Calculations on the fluorine–zinc complex (F_{i}–Zn_{Si}) in c-silicon (charge 0, spin 1/2, about Cs symmetry, nucleus: Si with 3 Si at 2.32 to 2.34 Å and 1 Zn at 2.51 Å, with the most spin) with DD-PBE0 on HSE06 geometries yield a local spin population from Voronoi analysis of 0.273 electrons.